Calculated properties

Within r2SCAN, orthorhombic Ca3Al2As4 (Pnnm, no. 58) is found to have a volume of 24.1 A^3/atom.
monoclinic RbTcH2Br8 (C2/m, no. 12) was studied in r2SCAN+rVV10, where its formation energy from the elements equals -0.64 eV atom⁻¹.
orthorhombic ScInO3 (Pnma, no. 62) was studied in r2SCAN, where its hole effective mass along a equals 0.94 m₀, its m*h,∥c equals 3.0 m₀ and its b-axis hole effective mass equals 3.8 m₀.
Within r2SCAN, hexagonal La2Mn3Cu9As7 (P-6, no. 174) is found to have a real part of the dielectric constant at a wavelength of 633 nm of 12 and an imaginary permittivity ε″ at 633 nm of 25.
Within r2SCAN, tetragonal La2Ir4AlSi3 (P-4m2, no. 115) is found to have a real part of the dielectric constant at a wavelength of 633 nm of 0.53 and an imaginary permittivity ε″ at 633 nm of 14.
Within r2SCAN, tetragonal Pd5CdAs (P4/mmm, no. 123) is found to have an interband contribution to ε2 at 0.5 eV of 25, an interband contribution to ε2 at 0.75 eV of 34, an interband contribution to ε2 at 1 eV of 40, an interband contribution to ε2 at 1.25 eV of 32, an interband contribution to ε2 at 1.5 eV of 32 and an interband contribution to ε2 at 2 eV of 21.
Sc2Zr8O19 (P-4m2) was studied in HSE06, where its computed E_gap equals 4.13 eV.
orthorhombic Cs2MnSiO4 (Cmc2_1, no. 36) was studied in r2SCAN+U, where its average on-site plus induced spin moment μs per Mn equals 5 μ_B.
Within r2SCAN, orthorhombic Ba2SrAlGe2 (Ibam, no. 72) is found to have a magnetic moment of 0.16 Bohr magnetons per atom.
rhombohedral KPrO2 (R-3m, no. 166) was studied in r2SCAN shifted to the HSE06 gap, where its n⊥c (λ = 589 nm) equals 1.91 and its n (E ∥ c, λ = 589 nm) equals 1.81.
tetragonal YNiSi3 (I4mm, no. 107) was studied in r2SCAN, where its mean net atomic charge of Y from Bader analysis equals 1.72 e, its mean net atomic charge of Ni from Bader analysis equals -0.99 e and its mean net atomic charge of Si from Bader analysis equals -0.24 e.
orthorhombic CoRu2O6 (Cmmm, no. 65) was studied in r2SCAN+U, where its shear elastic modulus equals 92.3 GPa, its Young's modulus of elasticity equals 243 GPa, its ν equals 0.31, its volumetric mass density equals 6.33 g/cm³, its modulus of hydrostatic compression equals 214 GPa and its elastic anisotropy index Aᵁ equals 2.0.
triclinic C12H13N3 (P-1, no. 2) was studied in r2SCAN+rVV10, where its CBM effective mass equals 3.90 m₀.
Within r2SCAN + SOC, rhombohedral GeAs2Se4 (R-3m, no. 166) is found to have a hole-band spin splitting of 0.00 meV, a spin-splitting parameter α of the valence band of 0.00 eV Å, a spin-splitting energy ΔE (CB) of 0.00 meV and a conduction-band spin-splitting constant α of 0.00 eV Å.
Within HSE06, C4H2O3 (P212121) is found to have a computed E_gap of 4.33 eV.
Within r2SCAN, monoclinic Ca3Y4S8 (C2/m, no. 12) is found to have an interband contribution to ε2 at 3 eV of 0.18 and an interband contribution to ε2 at 5 eV of 3.9.
Within r2SCAN, Ca3Cu4Sn4 (C2/m) is found to have a L* (CIELAB colour) of 76, an a* value of 0.00, a CIE b* of 10 and a chroma in the CIE L*a*b* colour space of 10.
trigonal InVSbF6 (P3, no. 143) was studied in r2SCAN+U+rVV10, where its formation energy from the elements equals -2.42 eV atom⁻¹.
Within r2SCAN, tetragonal Sr2YPd4Sb3 (P-4m2, no. 115) is found to have a mean Bader atomic volume of strontium of 19.8 Å3, a mean Bader atomic volume of yttrium of 17.1 Å3, a mean Bader atomic volume of palladium of 24.5 Å3 and a mean Bader atomic volume of antimony of 28.2 Å3.
hexagonal GdAl3C3 (P6_3/mmc, no. 194) was studied in r2SCAN, where its L* (CIELAB colour) equals 63, its a* value equals -1, its CIE b* equals 3 and its chroma in the CIE L*a*b* colour space equals 3.
monoclinic GdWN3 (P2_1/m, no. 11) was studied in r2SCAN shifted to the HSE06 gap, where its refractive index at 589 nm for light polarized at 48° to a equals 2.66, its index of refraction along b at a wavelength of 589 nm equals 2.67 and its refractive index at 589 nm at 28° to the c axis equals 2.82.
Within r2SCAN+rVV10, Cs3Na2CuAs2 (P63/mmc) is found to have a CBM effective mass of 0.27 m₀.
tetragonal NaAg2F4 (I4_1/amd, no. 141) was studied in r2SCAN, where its volume equals 14.5 A^3/atom.
Within r2SCAN+rVV10, monoclinic Cs2Pu3S6 (C2/m, no. 12) is found to have a mean net atomic charge of Cs from Bader analysis of 0.82 e, a mean net atomic charge of Pu from Bader analysis of 1.88 e and a mean net atomic charge of S from Bader analysis of -1.21 e.